Calculated properties

r²SCAN predicts that RhIrGa2 in Fm-3m has a theoretical density of 13.15 g cm⁻³, an E_compound − E_competing phases of -2 meV per atom, a crystal binding energy relative to isolated atoms of 5.13 eV per atom and a DOS at EF of 0.39 per eV per atom.
r²SCAN predicts that CsIr2Si2 in I4/mmm has a theoretical density of 7.84 g cm⁻³, an E_compound − E_competing phases of 82 meV per atom, a crystal binding energy relative to isolated atoms of 5.36 eV per atom and a DOS at EF of 0.49 per eV per atom.
r2SCAN+rVV10 gives Th2Ge2Sb in I4/mmm a theoretical density of 9.05 g cm⁻³, an E_compound − E_competing phases of 58 meV per atom, a crystal binding energy relative to isolated atoms of 5.58 eV per atom and a DOS at EF of 0.32 per eV per atom.
optB86b-vdW predicts that Sc2CBr2 in R-3m has a theoretical density of 4.40 g cm⁻³ and an E_compound − E_competing phases of -40 meV per atom.